Simulation summary

- CuScCl4 in Cmmm, at 6 GPa: RPBE computed smallest direct gap 0.908 eV
- Li13Sn5 in P-3m1, -1.6% uniaxial strain along [1-100]: r2SCAN average lateral strain 0.228 %
- Sr2ZrPbO6 in P4/mmm: MACE-MPA-0 (machine-learned potential) softest optical mode frequency at q = 0 (negative if unstable) -92.97 1/cm
- cubic AlInHg in F-43m, no. 216: PBE K0 41 GPa
- rhombohedral AlBiO₃, started as R3c: HSE06@PBE computed smallest direct gap 4.048 eV
- Ge9Si in I-4m2, +1.2% biaxial strain in the (001) plane: HSE06 computed smallest direct gap 0.766 eV
- monoclinic Sb₄Se₃SI₄ in Pm, no. 6, +1% uniaxial strain along [100]: LDA (remark: doubtful: it includes the strain energy of another functional's geometry) strain energy 0.907 meV/atom
- VMoS2Se2 in P3m1, on the lattice of NbMoS2Se2: PBE+D3(BJ) net magnetic moment μ 0.13 μ_B/atom